r2SCAN run on substitutional Sb on the Si site at the C49-TiSi2(131)/Si(111) interface, areal density 0.65 × 10¹⁴ cm⁻² (remark: an idealized interface; this method failed its lab check) finished: ΔφBn, doped minus clean interface = -0.07 eV
r2SCAN run on C54-TiSi2(010)/Si(001) interface with P substituted for Si, areal density 0.67 × 10¹⁴ cm⁻² (remark: a nearly equal site gives another shift; an idealized interface; this method failed its lab check) finished: ΔφBn, doped minus clean interface = 0.00 eV